Compound  Case  Method  Remark  Result
amorphous In-Ga-Zn-O (In:Ga:Zn = 2:1:3)  O atom (bonded to 2 In, 1 Ga and 1 Zn; 2.64 Å from the defect) at an O vacancy holding one H (charge +1; as H on metal; the missing O was bonded to 2 In and 1 Ga; nearest metals In at 2.1 Å, In at 2.3 Å, Ga at 2.7 Å, Zn at 3.0 Å and Ga at 3.2 Å)  LAK on r2SCAN geometries  such values missed their lab check; a learned potential made the glass; includes a lasting rearrangement of the glass  C_Q(¹⁷O) -3.20 MHz
amorphous indium gallium oxide with an atomic In:Ga ratio of 1:2  O atom (bonded to 4 Ga; 3.45 Å from the defect) at interstitial H (charge +1; as a hydroxyl; nearest metals Ga at 2.5 Å, In at 2.6 Å, Ga at 2.6 Å, In at 2.7 Å and In at 2.9 Å)  HSE06 on r2SCAN geometries  such values missed their lab check; a learned potential made the glass  C_Q(¹⁷O) -3.34 MHz
amorphous indium zinc oxide with an atomic In:Zn ratio of 2:1  O atom (of a hydroxyl; neighbours Zn at 2.00 Å (which has 4 O), Zn at 2.08 Å (5 O), In at 2.30 Å (6 O); H at 0.976 Å; 0.98 Å from the defect) at interstitial H (charge -1; as a hydroxyl; nearest metals Zn at 2.4 Å, Zn at 2.5 Å, In at 2.7 Å, In at 2.8 Å and In at 3.0 Å)  r²SCAN  such values missed their lab check; a learned potential made the glass; metals trap two of the electrons, and in HSE06 such forms are almost never as stable as charge +1; includes a lasting rearrangement of the glass  C_Q(¹⁷O) -5.89 MHz; quadrupolar asymmetry parameter η_Q 0.46
amorphous gallium zinc oxide with an atomic Ga:Zn ratio of 5:1  O atom (bonded to 2 Ga and 1 Zn; 2.69 Å from the defect) at an O vacancy holding one H (charge -1; as H on metal; the missing O was bonded to 3 Ga; nearest metals Ga at 1.6 Å, Ga at 1.7 Å, Ga at 2.2 Å, Ga at 3.2 Å and Ga at 3.3 Å)  HSE06 on r2SCAN geometries  such values missed their lab check; a learned potential made the glass; metals trap two of the electrons  C_Q(¹⁷O) 6.72 MHz
amorphous InGaZnO4 (cooled at 3 K/ps)  O atom (bonded to 2 In, 1 Ga and 1 Zn; 3.90 Å from the defect) at an O vacancy with one H 2.1 Å away (charge -1; as H on metal; the missing O was bonded to 2 In, 1 Ga and 1 Zn; the metals nearest to the vacant site are In at 1.3 Å, In at 2.1 Å, Ga at 2.3 Å, Zn at 2.7 Å and Ga at 3.4 Å)  HSE06 on r2SCAN geometries  such values missed their lab check; a learned potential made the glass; metals trap two of the electrons, and in HSE06 such forms are almost never as stable as charge +1  C_Q(¹⁷O) -3.49 MHz
amorphous indium zinc oxide with an atomic In:Zn ratio of 5:1  O atom (bonded to 4 In; 2.98 Å from the defect) at an O vacancy (charge 0; the missing O was bonded to 3 In; nearest metals In at 1.8 Å, In at 1.9 Å, In at 2.4 Å, Zn at 3.0 Å and In at 3.8 Å)  r²SCAN  such values missed their lab check; a learned potential made the glass  C_Q(¹⁷O) 2.42 MHz; quadrupolar asymmetry parameter η_Q 0.57
amorphous In-Ga-Zn-O (In:Ga:Zn = 1:4:1)  O atom (bonded to 2 In and 2 Ga; 2.99 Å from the defect) at an O vacancy holding one H (charge -1; as H on metal; the missing O was bonded to 2 Ga and 1 Zn; nearest metals Ga at 1.5 Å, Ga at 1.5 Å, Zn at 2.1 Å, Zn at 3.5 Å and Zn at 3.6 Å)  r²SCAN  such values missed their lab check; a learned potential made the glass; metals trap two of the electrons, and in HSE06 such forms are almost never as stable as charge +1; the sign means little, as η is near 1  C_Q(¹⁷O) 4.31 MHz; quadrupolar asymmetry parameter η_Q 0.90
amorphous indium gallium oxide with an atomic In:Ga ratio of 2:1  O atom (bonded to 2 In and 1 Ga; 3.46 Å from the defect) at interstitial H (charge -1; as H on metal; nearest metals Ga at 1.6 Å, In at 2.5 Å, In at 2.8 Å, In at 3.0 Å and Ga at 3.2 Å)  LAK on r2SCAN geometries  such values missed their lab check; a learned potential made the glass; usually not the lowest form at this charge  C_Q(¹⁷O) 3.43 MHz
amorphous gallium zinc oxide with an atomic Ga:Zn ratio of 1:2  O atom (bonded to 2 Ga and 2 Zn; 2.65 Å from the defect) at an O vacancy with one H 2.1 Å away (charge +1; as H on metal; the missing O was bonded to 3 Ga; the metals nearest to the vacant site are Ga at 1.9 Å, Ga at 2.2 Å, Ga at 2.4 Å, Zn at 2.6 Å and Zn at 2.7 Å)  LAK on r2SCAN geometries  such values missed their lab check; a learned potential made the glass  C_Q(¹⁷O) -2.22 MHz
amorphous In-Ga-Zn oxide (In:Ga:Zn = 3:2:1)  O atom (bonded to 3 In and 1 Zn at 2.07 to 2.20 Å), defect-free, quenched sample 6  LAK on r2SCAN geometries  such values missed their lab check; a learned potential made the glass  C_Q(¹⁷O) 1.98 MHz
amorphous In-Ga-Zn-O (In:Ga:Zn = 2:3:1)  O atom (bonded to 1 Ga and 2 Zn; 2.67 Å from the defect) at an O vacancy holding one H (charge +1; as H on metal; the missing O was bonded to 2 In and 1 Ga; nearest metals Ga at 1.9 Å, In at 1.9 Å, In at 2.5 Å, Ga at 2.9 Å and Zn at 3.0 Å)  LAK on r2SCAN geometries  such values missed their lab check; a learned potential made the glass  C_Q(¹⁷O) 5.34 MHz
amorphous gallium zinc oxide with an atomic Ga:Zn ratio of 2:1  O atom (bonded to 1 Ga and 3 Zn; 2.68 Å from the defect) at an O vacancy holding two H (charge 0; as two H on metals; the missing O was bonded to 2 Ga and 2 Zn; nearest metals Zn at 1.7 Å, Ga at 2.0 Å, Ga at 2.2 Å, Zn at 2.4 Å and Zn at 3.5 Å)  r²SCAN  such values missed their lab check; a learned potential made the glass  C_Q(¹⁷O) 1.87 MHz; quadrupolar asymmetry parameter η_Q 0.54